Computed values

Cd3Hg2ZnTe6 (P3m1) | LDA (remark: doubtful: it includes the strain energy of another functional's geometry) | ΔH_f -0.24 eV per atom
ScInCS (P3m1) | PBEsol | lattice parameter a 3.823 Å | c-axis lattice parameter 6.413 Å
(11-20)-oriented Zn3S2Se surface (P3m1), film 3.9 angstroms in thickness | PBE+D3(BJ) | electron affinity χ 3.20 eV
GeBiSb3Se7 (P3m1), neutral Se-on-Sb antisite (site 3 of 3), 36-atom cell, from the pure elements | r²SCAN+rVV10 | energy of formation 1.56 eV
Cr (elemental chromium), (111) surface slab, approximately 11 Å thick, with Co on the outermost Cr sites | r2SCAN (remark: doubtful) | net magnetization 0.42 μB/atom
Ga2Al2AsP3 (Fmm2) | GFN1-xTB (tight binding) | V/N 22.0 A^3/atom
ordered Hf0.5Zr0.5O2 (P2_1/m) | PBE | calculated electronic band gap 4.30 eV
IrCo, (001) film, about 9 Å thick ({311} on the underlying cubic axes) | PBEsol | work function φ 5.26 eV
TiMo3N4 (P-6m2), neutral missing nitrogen atom (next to 6 Mo), biaxially strained by +1.5% in the (0001) plane, cell of 32 atoms | PBE | mean outward displacement of first-shell atoms from the defect site 0.014 Å | largest displacement of a host atom 0.068 Å
wurtzite indium monoantimonide | r2SCAN | ΔH_f -0.23 eV per atom [experimental value: InSb (cubic, F-43m): formation enthalpy = -30.5 kJ/mol (298 K)]
Mn2PAsS6, neutral missing manganese atom in a sheet, vs. pure elements, 30 atoms/cell | PBE | energy of formation 1.07 eV
Mg2CdHg2S2Te3 (Cm) | r2SCAN (remark: doubtful: it includes the strain energy of another functional's geometry) | excess enthalpy over a mechanical mixture of Cm Cd3Hg2S2Te3 and Cm Mg3Hg2S2Te3 -2.675 meV/atom
MnP, (100) film, about 8 Å thick, with B for the outermost P | LDA | work function φ 4.72 eV
(100)-oriented Hf3NbN4 surface (C2/m), film 5.2 angstroms in thickness | r2SCAN (remark: doubtful: it includes the strain energy of another functional's geometry) | E_surf 3.05 J m⁻²
(11-20)-oriented AuCrS2 surface (R-3m), film 5.3 angstroms in thickness | PET-OMat-S (machine-learned potential) | E_surf 0.65 J m⁻²
(100)-oriented In2BAlN4 surface (I-4), film 6.8 angstroms in thickness | revPBE+D3(BJ) (remark: doubtful) | work function φ 4.78 eV
Al2MnCu (P4/mmm), (110) surface, 5.9 Å film | LDA | net magnetization 0.71 μB/atom
LiPd2Sb (Fm-3m), (110) surface, 11.3 Å film | r2SCAN (remark: doubtful: it includes the strain energy of another functional's geometry) | E_surf 0.78 J m⁻²
hcp Pd (P63/mmc), neutral C interstitial, 36-atom cell, from the pure elements | PET-OMat-S (machine-learned potential) | energy of formation 0.12 eV
In2Al5AsSb4P2 (Cm) | PBEsol | harmonic mean of the directional hole effective masses 0.270 m_0 | excess enthalpy over a mechanical mixture of P1 In2Al5AsSb6 and P1 In2Al5AsP6 35.16 meV/atom
In4Te3 (R-3m) | r²SCAN+D4 (remark: doubtful) | D(E) averaged from about 0.4 eV below to about 0.4 eV above E_F 0.425 states/eV per atom
Hf2Sn2S7Te (Cm), neutral missing sulfur atom (site 3 of 5), vs. pure elements, 24 atoms/cell | PET-OMat-S (machine-learned potential) | energy of formation 1.38 eV
wurtzite GaAs (P63mc), (11-20) surface, 6.0 Å film | PBEsol | E_surf 0.64 J m⁻² [experimental value: GaAs (F-43m): surface energy = 0.87 J/m² ((110) face, fracture energy, fracture experiments)]
HfZrTiN3 (P3m1), Sn substituting for Ti, under +3% of biaxial strain in the (0001) plane, 1 in 4 | PBEsol | lattice parameter a 3.230 Å | c-axis lattice parameter 7.581 Å | average of the 6 shortest interatomic distances from the doping site 2.233 Å | volume change per atom 1.609 %